Computed values

Calculations on Li3SrMnN3 (space group R-3) with r2SCAN + SOC yield a magneto-crystalline anisotropy energy density K_MCA of 0.094 MJ/m³ and a magnetocrystalline anisotropy energy of 0.055 meV per magnetic atom. With r2SCAN + SOC, we obtain for Fe2NbSe3 (space group P2_1/m) a magneto-crystalline anisotropy energy density K_MCA of 0.033 MJ/m³, a magnetocrystalline anisotropy energy of 0.0085 meV per magnetic atom, a magnetocrystalline anisotropy field μ₀H_A of 0.18 T, a dimensionless magnetic hardness (κ) of 0.44 and a theoretical maximum energy product of 41 kJ/m³. Calculations on Ni2Pd6Ag (space group P-6m2) with r2SCAN + SOC yield a magneto-crystalline anisotropy energy density K_MCA of -0.23 MJ/m³ and a magnetocrystalline anisotropy energy of -0.093 meV per magnetic atom. Calculations on AcFePoO6 (space group P-31c) with r2SCAN + SOC yield a magneto-crystalline anisotropy energy density K_MCA of 0.12 MJ/m³ and a magnetocrystalline anisotropy energy of 0.10 meV per magnetic atom. With r2SCAN + SOC, we obtain for Ta2FeCo3 (space group R-3m) a magneto-crystalline anisotropy energy density K_MCA of -4.27 MJ/m³ and a magnetocrystalline anisotropy energy of -0.52 meV per magnetic atom. Calculations on Hf5ZrCo6 (space group Immm) with r2SCAN + SOC yield a magneto-crystalline anisotropy energy density K_MCA of 0.067 MJ/m³ and a magnetocrystalline anisotropy energy of 0.013 meV per magnetic atom. With r2SCAN + SOC, we obtain for FeCo2Ni9 (space group P4/mmm) a magneto-crystalline anisotropy energy density K_MCA of 0.66 MJ/m³, a magnetocrystalline anisotropy energy of 0.044 meV per magnetic atom, a magnetocrystalline anisotropy field μ₀H_A of 1.3 T, a dimensionless magnetic hardness (κ) of 0.73 and a theoretical maximum energy product of 312 kJ/m³. Calculations on Cs2CrSe2S (space group C2/c) with r2SCAN + SOC yield a magneto-crystalline anisotropy energy density K_MCA of 0.14 MJ/m³ and a magnetocrystalline anisotropy energy of 0.18 meV per magnetic atom.